DFT results

Formula & Symmetry & Case & Theory & Result \\
\hline
orthorhombic VWNbSi6 & Fmm2 & - & MACE-MPA-0 (machine-learned potential) & shear modulus (Hill average) 144.4 GPa; Young's modulus (Hill average) 356.9 GPa \\
FeNi & Pm-3m & - & DFT (PBE) & formation energy 0.08 eV/atom \\
cubic Ge & Ia-3 & at 4 GPa & SevenNet-0 (machine-learned potential) & lowest optical phonon at the zone centre (negative if imaginary) 42.14 cm⁻¹ \\
monoclinic TiFeVO5 & Cm & - & DFT (PBEsol) & net magnetic moment 0.00 μB/atom \\